Within r2SCAN molecular dynamics, the recoil ejection of HfF from the surface of rearranged form of amorphous HfO2 with F, then modified (O replaced by 2 F: 3.3 per nm²) (kick along the outward normal to the group HfF as a whole, which has 1 Hf-O and 5 Hf-F bonds to the surface and whose Hf lies 2.21 Å below the highest atom, 1.19 nm² cell at 0 K) (remark: not checked against measurements; it probably comes clear as an ion, and the cost of making it neutral is counted; may be off, as the trajectory didn't conserve energy well; a learned potential made the glass) is found to have an outward kinetic energy left to the HfF5 once it has escaped (estimated after a recoil of 15.31 eV) of 0.30 eV.
Within RPBE//rev-vdW-DF2, MoCl4* → MoCl3* + Cl* over Si-terminated tetragonal MoSi2(112) in the presence of 6.5 CH3 per nm² (1.24 nm² cell) (remark: the surface itself rearranges; the layer rearranges into a higher form than its reference, and a lower one may exist; the layer has a lower arrangement that the search missed; may include a further rebuilding of the surface; the reactant is unbound in this method, so this means little) is found to have an activation barrier from the adsorbed reactant of 0.44 eV.
a freestanding ZrO2 membrane with (101) faces and 6 cation layers, derived from the tetragonal P42/nmc polymorph (indexed on a 3.6 × 3.6 × 5.2 Å cell, with 2 H2O taken up on each face, doped with 1 Ti for Zr per 45 Å² cell, dopants in the middle layers) was studied in LDA on r2SCAN+rVV10 geometries (remark: not checked against measurements; sensitive to the arrangement of H), where its magnitude of the change on doping in the vacuum-level step equals 0.02 eV.
H loss from cyclo[CH2CH2CH2CH2CH2CH2]* to the surface, giving cyclo[CH2CH2CH2CH2CH2CH]* + H*, on Ir(100) was studied in rev-vdW-DF2, where its C-H distance in the transition state (breaking bond) equals 1.52 Å, its magnitude of the transition state's imaginary frequency (rigid slab) equals 839 cm-1, its net Bader charge on the adsorbate in the transition state equals 0.09 e and its zero-point correction to the forward barrier equals -0.09 eV.
The reaction Si-N + HCl → Si-Cl + H-N of one molecule with one Si-N bond in amorphous Si2N2O network (lowest found in a search over such bonds) was studied in PBE0-D3(BJ) on r2SCAN+rVV10 geometries (remark: barely checked against measurements; a learned potential made the glass; probably about 0.2 eV too low, to judge by coupled cluster on molecules; the molecule may have easier ways to react; the attacked bond doesn't fully break), where its transition-state energy (relative to the free gas and the empty glass) equals 0.34 eV.
A Ga atom (bonded to 5 O; 2.97 Å from the defect) at interstitial H (charge -1; as a hydroxyl; nearest metals Ga at 2.4 Å, Ga at 2.4 Å, Ga at 2.5 Å, Ga at 3.0 Å and Ga at 3.2 Å) in amorphous form of Ga2O3 was studied in r²SCAN (remark: not checked against measurements; a learned potential made the glass; metals trap two of the electrons; without the cell's charged background, about 0.2 eV higher per unit of positive charge; with the core hole its sign may differ), where its initial-state Ga 1s binding-energy shift (relative to its element's mean in the defect-free film) equals 0.19 eV and its initial-state Ga 1s binding-energy shift (relative to the same atom without the defect) equals 0.15 eV.
O_i defect in amorphous In-Ga oxide, cation ratio In:Ga = 2:1 (at a site where it rests at charge 0 as a peroxide ion, with O bonded to Ga at 2.07 Å, In at 2.31 Å, In at 2.55 Å, and O bonded to In at 2.14 Å, In at 2.19 Å) was studied in r²SCAN (remark: a learned potential made the glass; not checked against measurements, and a related check on crystals missed; a single hole may be bound too weakly; one site in one model), where its effective correlation energy U equals -0.34 eV.
Within r²SCAN, an added Ni atom in a-ZrO2 (charge 0, mean over cells' lowest sites) (remark: this method missed its lab check; a learned potential made the glass) is found to have a distance from Ni to its nearest atom of 1.85 Å.